optPBE-vdW run on InGa₂Al₂Sb₅(010) slab [Cm, monoclinic], 8.8 Å thick film finished: calculated minimum direct band gap = 0.912 eV
DFT-HSE06 run on Sr₂AlGeP(010) slab [P2₁/m, monoclinic], 4.2 Å thick film finished: calculated minimum direct band gap = 0.788 eV